Calculated properties

LAK on r2SCAN geometries run on amorphous InZnO_x (In/Zn = 1/2), O atom (bonded to 1 In and 2 Zn at 1.90 to 2.04 Å), defect-free, quenched sample 2 (remark: such values missed their lab check; a learned potential made the glass; the sign means little, as η is near 1) finished: quadrupole coupling C_Q of ¹⁷O = 4.48 MHz
rev-vdW-DF2//r2SCAN+rVV10 run on Cl/Si(100)-p(2×2) (bare surface, buckled dimers), coverage 0.85 per nm² (remark: the same calculation in r2SCAN+rVV10 missed its lab check) finished: adsorption energy (negative if bound) = -3.83 eV, adsorption energy (against half a free Cl2 molecule) = -2.42 eV
B2GP-PLYP-D3(BJ)//ωB97X-D3(BJ) run on gaseous MoO⁻, quartet, anion of: molybdenum monoxide (remark: the doublet is spin-contaminated, so the true gap may differ much; a ground state's spin is unsure) finished: electronic energy of the doublet relative to the quartet = 0.23 eV
LAK on r2SCAN geometries run on a-InGaZnO4 at a low density of 5.53 g/cm³, Zn atom (neighbours O at 1.93, 1.95 and 1.95 Å; nearest metal Ga at 2.70 Å; 2.26 Å from the defect) at an O vacancy (charge +1; the missing O was bonded to 2 Ga and 3 Zn; nearest metals Ga at 1.6 Å, Zn at 2.3 Å, Zn at 2.4 Å, Ga at 2.4 Å and Zn at 2.4 Å) (remark: a learned potential made the glass; this form is never the stable one in HSE06) finished: net s spin on the atom (in its PAW sphere) = -0.001 electrons, net p spin on the atom (in its PAW sphere) = 0.005 electrons, net d spin on the atom (in its PAW sphere) = 0.015 electrons
r2SCAN-D4//PBE0-D3(BJ) run on gas-phase reaction [GeH2]2 → 2 GeH2 (remark: not checked against measurements) finished: dissociation enthalpy at 298 K = 214.1 kJ/mol
HISS run on a Si dangling bond (backed by two Si and one Ge) near the interface of HfO2/SiO2 on Si0.5Ge0.5(001) strained to Si, 0.6 Å into the Si0.5Ge0.5 from interface 4, the lower (001) face of Si0.5Ge0.5 against SiO2 (remark: one site in one model; one charge is only metastable; the same calculation in HSE06 failed its lab check on Si and SiC) finished: transition level above valence band of Si0.5Ge0.5 (+1/0) = -0.36 eV
RPBE//r2SCAN+rVV10 run on α-Al2O3(0001) bearing 15.3 bridging OH groups per nm², after uptake of 0.7 HCl per nm², reaction HCl(g) → HCl(surface, split or whole), 1.37 nm² cell (remark: not checked against measurements) finished: mean reaction energy (from zero up to this coverage) = -0.53 eV
PBEsol ΔSCF on r2SCAN+rVV10 geometries run on bare TiN(100), surface Ti atom (bonded to 5 N, and to O of the adsorbate; 0.5 Å above the adsorbate-free surface's top heavy atom) beside reacted N2O (split into N2 (on Ti) and O (on Ti)), coverage 0.86 per nm² (remark: its lab check passed, but had no case like this; its calibration, in a metal, may not carry over; other products may be lower) finished: core-level Ti 2p3/2 binding energy (from the Fermi level, calibrated to one measured line) = 454.99 eV